{"formula": "low-density a-InGaZnO4 model with ρ = 5.24 g·cm⁻³", "case": "O atom (bonded to 2 In and 1 Ga; 2.73 Å from the defect) at an O vacancy holding two H (charge 0; as two H on metals; the missing O was bonded to 1 In, 1 Ga and 1 Zn; nearest metals Ga at 1.7 Å, Zn at 1.8 Å, In at 2.7 Å, Zn at 2.8 Å and In at 3.5 Å)", "xc": "HSE06 on r2SCAN geometries", "remark": "such values missed their lab check; a learned potential made the glass", "quadrupole coupling C_Q of ¹⁷O [MHz]": 4.71}